{"compound": "rhodium monotelluride (10-10) [P6₃/mmc] deposited on magnesium (10-11) [P6₃/mmc]", "method": "r²SCAN+rVV10", "work of separation [J m-2]": 1.56, "shortest nearest-neighbour distance across the interface [angstrom]": 2.63, "contact potential [eV]": 0.930}
{"compound": "Hf₃Te₂ (001) [I4/mmm] deposited on bismuth (01-12) [R-3m]", "method": "r²SCAN+rVV10", "work of separation [J m-2]": 0.391, "shortest nearest-neighbour distance across the interface [angstrom]": 3.60, "contact potential [eV]": -0.0371}
{"compound": "KErTe₂ (0001) [R-3m] deposited on cadmium selenide (0001)A [P6₃mc]", "method": "r²SCAN+rVV10", "work of separation [J m-2]": 0.603, "shortest nearest-neighbour distance across the interface [angstrom]": 3.01, "interface dipole [eV]": -3.24}
{"compound": "iron diarsenide (010) [Pnnm] deposited on Ba₂ZnO₃ (010) [C2/c]", "method": "r²SCAN+rVV10", "work of separation [J m-2]": 0.480, "shortest nearest-neighbour distance across the interface [angstrom]": 3.42, "interface dipole [eV]": 2.27}
{"compound": "P-31m PbSb2O6(10-11) on P63mc CdS(10-10)", "method": "r²SCAN+rVV10", "work of separation [J m-2]": 0.651, "shortest nearest-neighbour distance across the interface [angstrom]": 1.64, "interface dipole [eV]": 0.195}
{"compound": "F-43m ZnSe(110) on P63/mmc AgAlO2(10-10)", "method": "r²SCAN+rVV10", "work of separation [J m-2]": 0.626, "shortest nearest-neighbour distance across the interface [angstrom]": 2.04, "interface dipole [eV]": 0.502}
{"compound": "NbIr₃ (110) [Pm-3m] deposited on CoGa (110) [Pm-3m]", "method": "r²SCAN+rVV10", "work of separation [J m-2]": 4.75, "shortest nearest-neighbour distance across the interface [angstrom]": 2.52, "contact potential [eV]": -0.438}
{"compound": "ruthenium diselenide (100) [Pa-3] deposited on gallium oxide (100) [C2/m]", "method": "r²SCAN+rVV10", "work of separation [J m-2]": 0.460, "shortest nearest-neighbour distance across the interface [angstrom]": 2.82, "interface dipole [eV]": -0.437}
{"compound": "Pca21 CoAsS(010) on F-43m AlP(110), fit 2", "method": "r²SCAN+rVV10", "work of separation [J m-2]": 0.913, "shortest nearest-neighbour distance across the interface [angstrom]": 2.15, "interface dipole [eV]": 0.0920}
{"compound": "aluminum nitride (11-20) [P6₃mc] deposited on rhodium(III) oxide (100) [Pbcn]", "method": "r²SCAN+rVV10", "work of separation [J m-2]": 3.74, "shortest nearest-neighbour distance across the interface [angstrom]": 1.85, "interface dipole [eV]": -0.0919}
{"compound": "chromium (110)/potassium chloride (001) (rock salt type)", "method": "r²SCAN+rVV10", "remark": "this method failed a lab check: a work of adhesion's change between two substrates", "work of separation [J m-2]": 0.420, "interfacial work of adhesion (bounded above by 2γ of the metal) [J m-2]": 0.419, "Young's contact angle [deg]": 150}
{"compound": "Pm-3n V3Si(100) on Fm-3m Al(100), fit 4", "method": "r²SCAN+rVV10", "work of separation [J m-2]": 3.15, "shortest nearest-neighbour distance across the interface [angstrom]": 2.62, "contact potential [eV]": -0.179}
{"compound": "vanadium diboride (10-11) [P6/mmm] deposited on Ti₂GaC (0001) [P6₃/mmc]", "method": "r²SCAN+rVV10", "work of separation [J m-2]": 4.79, "shortest nearest-neighbour distance across the interface [angstrom]": 2.17, "contact potential [eV]": -0.112}
{"compound": "gold (111) [Fm-3m] deposited on indium monoselenide (0001) [P6₃/mmc]", "method": "r²SCAN+rVV10", "remark": "this method failed a lab check: work of separation", "work of separation [J m-2]": 0.564}
{"compound": "hafnium trisulfide (001) [P2₁/m] deposited on SrBiO₃ (10-1) [P2₁/c]", "method": "r²SCAN+rVV10", "work of separation [J m-2]": 0.661, "shortest nearest-neighbour distance across the interface [angstrom]": 1.60, "interface dipole [eV]": 1.04}
{"compound": "I-42d CuBS2(110) on Fm-3m CaO(100)", "method": "r²SCAN+rVV10", "work of separation [J m-2]": 0.339, "shortest nearest-neighbour distance across the interface [angstrom]": 2.89, "interface dipole [eV]": 0.180}
{"compound": "Im-3m Li(110) on R-3c Ti2O3(01-12)", "method": "r²SCAN+rVV10", "work of separation [J m-2]": 1.32, "shortest nearest-neighbour distance across the interface [angstrom]": 1.84, "contact potential [eV]": 0.401}
{"compound": "Amm2 BaTiO3(100) on I-42m Cu2CdSiTe4(001)", "method": "r²SCAN+rVV10", "work of separation [J m-2]": 0.614, "shortest nearest-neighbour distance across the interface [angstrom]": 1.93, "interface dipole [eV]": -0.138}
{"compound": "molybdenum phosphide (10-11) [P-6m2] deposited on CuAl (11-2) [C2/m]", "method": "r²SCAN+rVV10", "work of separation [J m-2]": 3.15, "shortest nearest-neighbour distance across the interface [angstrom]": 2.30, "contact potential [eV]": 0.237}
{"compound": "copper aluminum disulfide (101) [I-42d] deposited on strontium titanate (110) [Pm-3m]", "method": "r²SCAN+rVV10", "work of separation [J m-2]": 1.16, "shortest nearest-neighbour distance across the interface [angstrom]": 1.79, "interface dipole [eV]": 1.84}
{"compound": "tantalum disulfide (0001) [P6₃/mmc] deposited on cuprous oxide (111) [Pn-3m]", "method": "r²SCAN+rVV10", "remark": "this method failed a lab check: work of separation", "work of separation [J m-2]": 0.889}
{"compound": "scandium niobate (010) [P2/c] deposited on barium telluride (100) [Fm-3m]", "method": "r²SCAN+rVV10", "work of separation [J m-2]": 1.02, "shortest nearest-neighbour distance across the interface [angstrom]": 2.82, "interface dipole [eV]": 0.288}
{"compound": "arsenic triselenide (010) [P2₁/c] deposited on barium titanate (210) [P4mm]", "method": "r²SCAN+rVV10", "work of separation [J m-2]": 0.669, "shortest nearest-neighbour distance across the interface [angstrom]": 1.82, "interface dipole [eV]": 2.59}
{"compound": "palladium (100) [Fm-3m] deposited on PZT 50/50 (110) [I4mm] [perovskite (100)]", "method": "r²SCAN+rVV10", "remark": "this method failed a lab check: work of separation", "work of separation [J m-2]": 1.47}